Computed values

[r2SCAN] Sc3MnCu2 (No. 123): mean Bader charge (Sc) = 1.43 e, mean Bader charge (Mn) = -1.23 e, mean Bader charge (Cu) = -1.54 e
[r2SCAN+rVV10] V3O2Te4 (No. 12): mean Bader charge (V) = 1.49 e, mean Bader charge (O) = -1.15 e, mean Bader charge (Te) = -0.54 e
[r2SCAN+rVV10] Au2SnBi (No. 59): mean Bader charge (Au) = -0.61 e, mean Bader charge (Sn) = 0.74 e, mean Bader charge (Bi) = 0.48 e
[r2SCAN+rVV10] Ba3AuO (C2/m): mean Bader charge (Ba) = 1.12 e, mean Bader charge (Au) = -1.87 e, mean Bader charge (O) = -1.49 e
[r2SCAN] Sc3GaS (No. 62): mean Bader charge (Sc) = 1.33 e, mean Bader charge (Ga) = -2.19 e, mean Bader charge (S) = -1.79 e
[r2SCAN] La2Bi2OS4F (No. 115): mean Bader charge (La) = 2.11 e, mean Bader charge (Bi) = 1.13 e, mean Bader charge (O) = -1.34 e, mean Bader charge (S) = -1.08 e, mean Bader charge (F) = -0.82 e
[r2SCAN+rVV10] DyZrSb (No. 139): mean Bader charge (Dy) = 1.36 e, mean Bader charge (Zr) = 0.57 e, mean Bader charge (Sb) = -1.93 e
[r2SCAN] LaCuOS (No. 129): mean Bader charge (La) = 2.04 e, mean Bader charge (Cu) = 0.43 e, mean Bader charge (O) = -1.33 e, mean Bader charge (S) = -1.14 e
[r2SCAN] Ba4Rh3Cu (Pmm2): mean Bader charge (Ba) = 1.08 e, mean Bader charge (Rh) = -1.20 e, mean Bader charge (Cu) = -0.71 e
[r2SCAN+rVV10] VSe2 (No. 160): mean Bader charge (V) = 1.36 e, mean Bader charge (Se) = -0.68 e
[r2SCAN] Hf4C2As (Cmcm): mean Bader charge (Hf) = 1.59 e, mean Bader charge (C) = -2.26 e, mean Bader charge (As) = -1.80 e
[r2SCAN] Sr3Ni2Zn4 (No. 12): mean Bader charge (Sr) = 1.30 e, mean Bader charge (Ni) = -0.83 e, mean Bader charge (Zn) = -0.56 e